DFT (r2SCAN) run on CaCu5 in #191, Ta_{Ca} defect, doped with 25% tantalum finished: average DOS within approximately ±0.4 eV of the Fermi level = 0.487 states/eV per atom
SevenNet-l3i5 (machine-learned potential) run on HfN8PbSi4 in #1 finished: bulk modulus K = 151 GPa
TPSS run on MnGa4 in Im-3m, neutral Ga-on-Mn antisite, 30-atom cell, Mn-rich (remark: doubtful: it includes the strain energy of another functional's geometry) finished: E_form = 3.56 eV
HSE06@PBE run on Si3C2Ge in C2, (100) surface, 5.0 Å film finished: theoretical energy band gap = 0.57 eV
PET-OMat-S+D3(BJ) (machine-learned potential) run on ordered MgS0.5Se0.5 in #115, neutral S_{Se} defect, 32-atom host supercell, chemical potentials taken from the elemental phases finished: E_form = -0.57 eV
DFT (LDA) run on CdPbSe2 in #166, neutral Va_{Cd} defect, supercell size: 28 atoms finished: theoretical largest energy gap near the Fermi level = 0.665 eV, theoretical energy of the lowest unoccupied state relative to the highest occupied state = 0.000 eV
PBE+D3 run on phenacite-type Ge3N4, (0001)-oriented surface, d_slab = 7.7 Å finished: theoretical minimum direct band gap = 0.616 eV
DFT (PBEsol) run on δ-NW in #187, (11-20)-oriented surface, d_slab = 5.7 Å finished: surface energy = 2.03 J m⁻²
DFT (PBEsol) run on Hf4PtS8Se2, atomically thin sheet finished: electron affinity = 4.99 eV
DFT (PBEsol) run on Ag2I3Tl in #63 finished: theoretical largest energy gap near the Fermi level = 2.003 eV, theoretical energy of the lowest unoccupied state relative to the highest occupied state = 2.003 eV
PBE+rVV10L run on BiGeInTe4 in #160, atomically thin sheet, N = 2 layers (remark: doubtful) finished: electron affinity = 4.55 eV
EAM (force field) run on FeCoPtPdNi8 in Pm finished: S-wave velocity of the polycrystalline material = 2.468 km/s, Debye temperature derived from elastic moduli = 365.3 K